Within hybrid DFT (HSE06), a substitutional Ti impurity at the Hf site next to a substitutional N impurity at the O site in monoclinic HfO₂ is found to have a binding energy for Fermi energy at mid-gap (> 0 is attractive) of 0.17 eV, a binding energy for Fermi energy at the conduction band edge (> 0 is attractive) of -0.64 eV and a binding energy for neutral defects (> 0 is attractive) of 0.31 eV. Within PBE0, a substitutional C impurity at the O site next to a substitutional C impurity at the O site in α-quartz SiO₂ (remark: C_O–C_O(-4) may not be converged) is found to have a binding energy for C_O′′ + C_O′′ ⇌ (C_O-C_O)′′′′ (> 0 is attractive) of -2.33 eV. A substitutional Mg impurity at the Zr site next to a substitutional Ca impurity at the Zr site in baddeleyite (ZrO₂) was studied in hybrid DFT (HSE06) (remark: the host may rearrange around Ca_Zr–Mg_Zr(0); the host may rearrange around Ca_Zr(0); the host may rearrange around Mg_Zr(+2)), where its binding energy for Fermi level at the host's own trapped hole's level (> 0 is attractive) equals 0.31 eV. Within hybrid DFT (HSE06), a substitutional Si impurity at the Hf site next to a substitutional Mg impurity at the Hf site in ordered Hf₀.₅Zr₀.₅O₂ in Pc, no. 7 (ordered alloy phase) (remark: the host may rearrange around Mg_Hf–Si_Hf(0); the host may rearrange around Mg_Hf(0)) is found to have a binding energy for neutral defects (> 0 is attractive) of 1.79 eV.